monoclinic ScCs3Se3 in C2/m by r²SCAN+rVV10 -> effective mass of holes at an angle of 5° to [10−1] 1.9 mₑ, effective mass of holes at an angle of 10° to [101] 2.6 mₑ, mh* along b 18 mₑ